Computed values

| formula | symmetry | case | theory | remark | result |
|---|---|---|---|---|---|
| monoclinic hafnia | - | Rh dopant on a Hf site (RhHf), charge -3, atom: Hf with 7 O at 2.06 to 2.31 Å and 1 Rh at 2.70 Å, 2.7 Å from the defect | PBEsol ΔSCF on r²SCAN geometries | such values missed their lab check, which had only other elements; the frozen core may make Hf's shifts 10 to 20% too large | binding-energy shift of the Hf 4f photoemission peak from its position in the defect-free material -0.97 eV |
| a-HfO₂ on a-SiO₂ | - | Hf atom (bonded to 5 O at 1.93 to 2.13 Å; 2.0 Å from the defect's centre; 1.3 Å into the amorphous HfO2 from the interface) at an O vacancy (charge +2; 0.3 Å into the amorphous HfO2 from the interface) in a stack | PBEsol ΔSCF on HSE06 geometries | atoms' shifts narrowly missed their lab check; one small model of the interface; includes a wider rearrangement of the stack; atoms move off their sites; the frozen core made Hf's shifts 21% too large in test molecules | core-level shift (CLS) of Hf 4f from its mean binding energy inside the pristine (defect-free) amorphous HfO₂ 0.86 eV; Hf 4f initial-state shift with respect to the average binding energy in the interior of the amorphous HfO₂ without the defect 0.73 eV; Hf 4f binding energy shift arising from final-state effects, relative to the average line inside the amorphous HfO₂ in the absence of the defect 0.13 eV |
| HfZrO4 | Pc | F on O's site next to a vacancy of Zr, polar orthorhombic phase, Hf and Zr in alternate (001) planes, charge -1, on the O site with 2 Hf at 2.04 to 2.13 Å and 1 Zr at 2.17 Å, atom: Hf with 6 O at 2.05 to 2.24 Å and 1 F at 2.13 Å, 2.1 Å from the defect | PBEsol ΔSCF on r²SCAN geometries | such values missed their lab check, which had only other elements; the frozen core may make Hf's shifts 10 to 20% too large | binding-energy shift of the Hf 4f photoemission peak from its position in the defect-free material -0.10 eV |
| amorphous Hf0.5Zr0.5O2 on amorphous SiO2 | - | Hf atom (bonded to 5 O at 1.98 to 2.14 Å; 0.9 Å into the amorphous Hf0.5Zr0.5O2 from the interface) in a stack | HSE06 ΔSCF | atoms' shifts narrowly missed their lab check; one small model of the interface; the frozen core made Hf's shifts 21% too large in test molecules | Hf 4f core-level shift with respect to the mean binding energy in the a-Hf₀.₅Zr₀.₅O₂ interior 0.20 eV |
| a-HfO₂ on a-Al₂O₃ | - | Hf atom (bonded to 6 O at 2.02 to 2.54 Å; 2.1 Å from the defect's centre; 4.7 Å into the amorphous HfO2 from the interface) at an O vacancy (charge +1; spin moment 1 μB; 3.1 Å into the amorphous HfO2 from the interface) in a stack | r²SCAN ΔSCF on HSE06 geometries | atoms' shifts narrowly missed their lab check; one small model of the interface; the mean of any spin-split line; includes a move of the unpaired electrons, which photoemission may not show; the frozen core made Hf's shifts 21% too large in test molecules | defect-induced shift in the Hf 4f binding energy of the same atom 0.27 eV |